First-principles data

Q: What does Boltzmann equation in r²SCAN give for orthorhombic Fe2B3 in Cmcm, #63 (temperature: 300)?
A: The mean width of the phonons, as a share of their frequency, at 300 K by the Boltzmann equation in r2SCAN is 1.10 % and the share of the lattice thermal conductivity that is tunnelling between modes at 300 K by the Boltzmann equation in r2SCAN is 1.00 %.

Task: estimate the Boltzmann equation in r²SCAN result for cubic Nb3Fe3C in Fd-3m, #227 (temperature: 300).
Answer: mean width of the phonons, as a share of their frequency, at 300 K by the Boltzmann equation in r2SCAN 0.20 % and share of the lattice thermal conductivity that is tunnelling between modes at 300 K by the Boltzmann equation in r2SCAN 2.00 %

Task: estimate the Boltzmann equation in r²SCAN result for hexagonal Mg2ZrCrC2N2 in P63/mmc, #194 (temperature: 300).
Answer: mean width of the phonons, as a share of their frequency, at 300 K by the Boltzmann equation in r2SCAN 1.29 % and share of the lattice thermal conductivity that is tunnelling between modes at 300 K by the Boltzmann equation in r2SCAN 1.75 %